1. Na2HgSn (space group P63/mmc, hexagonal): r2SCAN+rVV10 total magnetic moment per atom 0.00 μ_B/atom
2. MgSi5 (space group P31m, trigonal): DFT-PBEsol total magnetic moment per atom 0.00 μ_B/atom
3. TlFeO(CO3) (space group P-62m, hexagonal): r2SCAN+U total magnetic moment per atom 0.00 μ_B/atom
4. YMgScZrO6 (space group R3, rhombohedral): DFT-r2SCAN formation energy -3.58 eV/atom
5. HfRuPo (space group F-43m, cubic): DFT-r2SCAN ρ_calc 12.39 g/cm^3, signed distance to the hull of all other phases (positive above) 216 meV/atom, cohesion energy 5.35 eV/atom, electronic DOS g(EF) 0.05 per eV per atom
6. LaYIn4 (space group Imm2): DFT-r2SCAN formation energy -0.61 eV/atom
7. germanium nitride (Ge3N4) (space group Cmcm, orthorhombic), (001) slab: DFT-r2SCAN valence band maximum below the vacuum level 6.22 eV
8. Sr4Ni2O7 (space group P21/c): r2SCAN+U formation energy -2.32 eV/atom
9. CdMoS2 (space group P-6m2, hexagonal): DFT-r2SCAN volume per atom 20.4 A^3/atom
10. Sc2Sn2O5 (space group P2/c, monoclinic): r2SCAN+rVV10 formation energy -2.75 eV/atom
11. Cu4NiO5 (space group C2/c, monoclinic): r2SCAN+U theoretical bandgap energy 0.65 eV
12. BiS2 (space group C2/m): a learned potential, on a structure that the potential relaxed and DFT didn't equilibrium volume V0 from ML force field relaxation only (no DFT relaxation) 23.69 A^3/atom, MLIP formation energy (MLIP-relaxed structure, no DFT relaxation) -0.248 eV/atom, MLP-predicted formation energy with respect to competing phases for a structure relaxed by the MLP only, without DFT 10 meV/atom
13. MgTa (space group Pmma): DFT-r2SCAN theoretical bandgap energy 0.00 eV
14. Ti4VO5 (space group C2/m), double counting: fixed, bands: r2scan, kelvin: 600: r2SCAN+DMFT at 600 K with a fixed double counting proportion of states on the magnetic ions at the poorer edge of the DMFT band gap, defined as 0 if the gap is absent or set by a broad band 0.00 %
15. MnCoGe2 (space group Pmn21, orthorhombic): DFT-r2SCAN ρ_calc 6.94 g/cm^3, signed distance to the hull of all other phases (positive above) 59 meV/atom, cohesion energy 4.05 eV/atom, electronic DOS g(EF) 0.17 per eV per atom
16. AgMn4AsTe3 (space group Pmm2, orthorhombic): DFT-HSE06 theoretical Eg^dir 1.19 eV, theoretical E_gap with SO coupling 0.75 eV
17. NiSnSb2 (space group Immm), (001) surface, no spin: DFT-r2SCAN specific surface energy 0.58 J/m²
18. Cu2CoSe3 (space group C2, monoclinic): r2SCAN+rVV10 ρ_calc 6.69 g/cm^3, signed distance to the hull of all other phases (positive above) 38 meV/atom, cohesion energy 3.81 eV/atom, electronic DOS g(EF) 0.39 per eV per atom
19. PtSiSb2 (space group Pca21, orthorhombic): r2SCAN+rVV10 formation energy -0.37 eV/atom
20. BiGeTe3 (space group R3m, rhombohedral): r2SCAN+rVV10 total magnetic moment per atom 0.00 μ_B/atom
21. Cu2Be2GeO5 (space group R-3m, rhombohedral): DFT-r2SCAN (remark: the magnetic order is undecided) total magnetic moment per atom 0.06 μ_B/atom
22. Ni2PdCu (space group P4/mmm, tetragonal): DFT-r2SCAN ρ_calc 9.99 g/cm^3, signed distance to the hull of all other phases (positive above) 96 meV/atom, cohesion energy 4.29 eV/atom, electronic DOS g(EF) 0.74 per eV per atom
23. LaYNi2Te5 (space group P2/m): r2SCAN+rVV10 volume per atom 25.5 A^3/atom
24. TiV3C4 (space group R-3m, rhombohedral): DFT-r2SCAN ρ_calc 5.62 g/cm^3, signed distance to the hull of all other phases (positive above) 51 meV/atom, cohesion energy 6.79 eV/atom, electronic DOS g(EF) 0.50 per eV per atom